PET-OMat-S (machine-learned potential) gives intermetallic V<sub>3</sub>Mn<sub>3</sub>Sn<sub>2</sub> in P-6m2, no. 187 an energy of formation of 0.0 eV/atom.